{"compound": "Ni₁₅ZnGe₄", "space_group": "P4/mmm, no. 123", "method": "r2SCAN", "formation enthalpy [eV atom⁻¹]": -0.22}